At the SCAN level, a neutral vacant Bi site in cubic Bi2Pd in Fm-3m (24-site supercell, μ_Pd at the Pd-rich limit) (remark: doubtful: it includes the strain energy of another functional's geometry) shows an energy of formation of 0.83 eV.
According to DFT (PBEsol), Cr on the Mo site in filled β-Mn-type Mo3Pt2N (1/12 substitution) has a calculated highest occupied to lowest unoccupied eigenvalue gap of 0.000 eV.
According to DFT (PBEsol), Co substituting for Fe (next to 4 Hf and 4 Zr) in Hf3ZrFe4 in P4/mmm (1 in 16) has a cell length a of 3.103 Å, a unit-cell edge length c of 12.45 Å, a mean dopant–neighbour distance over the 8 closest atoms of 2.698 Å and a volumetric strain based on volume per atom of 0.146 %.
At the r2SCAN+SOC level, Zr substituting for V in VMo4 in R-3m (1 in 7) (remark: doubtful: it includes the strain energy of another functional's geometry) shows a ΔE_sub of 0.59 eV.
At the DFT (PBEsol) level, a neutral vacant Ga site in tetragonal BaGaAl in P4/nmm (24 atoms per supercell, pure elements as reference) (remark: doubtful) shows an energy of formation of 2.07 eV.
At the r2SCAN+D3(BJ) level, orthorhombic Ca3VN3 (001) in Cmcm (slab thickness = 5.0 Å) shows an electron affinity χ of 1.88 eV.
According to HSE06 hybrid DFT, trigonal HfZr2TiN4 in P3m1 (remark: doubtful: it includes the strain energy of another functional's geometry) has a formation energy of -1.73 eV/atom.
According to HSE06 hybrid DFT, a neutral vacant P site (site 3 of 4) in monoclinic InAl5P4As2 in Pm (simulation box of 24 atoms) has a calculated largest eigenvalue gap in the neighborhood of the Fermi level of 0.812 eV and a calculated highest occupied to lowest unoccupied eigenvalue gap of 0.000 eV.